Simulation summary

- Si vacancy near the pseudomorphic Si$_{0.75}$Ge$_{0.25}$/Si(001) interface, depth 0.7 Å in Si (interface 1), site coordinated by 4 Si: HSE (remark: one site in one model; shallow levels aren't counted; a nearby site is lower; a lower state of another sort isn't counted) stable charge state q at E$_F$ = E$_V$ (Si$_{0.75}$Ge$_{0.25}$) 0.00 e, stable charge state at the CBM of Si$_{0.75}$Ge$_{0.25}$ -2 e
- Si dangling bond with three Si back-bonds near the SiO$_2$/Si$_{0.75}$Ge$_{0.25}$(001) interface, the Si$_{0.75}$Ge$_{0.25}$ strained to Si, distance from interface 2 into the Si$_{0.75}$Ge$_{0.25}$: 0.8 Å: HSE (remark: one site in one model; shallow levels aren't counted) stable charge state q at E$_F$ = E$_V$ (Si$_{0.75}$Ge$_{0.25}$) 0.00 e, stable charge state at the CBM of Si$_{0.75}$Ge$_{0.25}$ -1 e
- N on Si's site near the interface of HfO2/SiO2 on Si0.75Ge0.25(001) strained to Si, 2.7 Å into Si$_{0.75}$Ge$_{0.25}$ from interface 1 (top (001) face of Si$_{0.75}$Ge$_{0.25}$, in contact with SiO$_2$): HSE (remark: one site in one model; shallow levels aren't counted) stable charge state q at E$_F$ = E$_V$ (Si$_{0.75}$Ge$_{0.25}$) 0.00 e, stable charge state at the CBM of Si$_{0.75}$Ge$_{0.25}$ -1 e